Computed values

Formula & Symmetry & Theory & Resistivity from phonons at 300 K (in the basal plane) [μΩ cm] & Resistivity from phonons at 300 K (along c) [μΩ cm] & Electron-phonon coupling constant λ & Electrons' mean free path at 300 K [nm] & measured \\
\hline
V3B2 & P4/mbm & r2SCAN & 12.17 & 6.934 & 0.180 & 15.44 & resistivity = 19 μΩ cm \\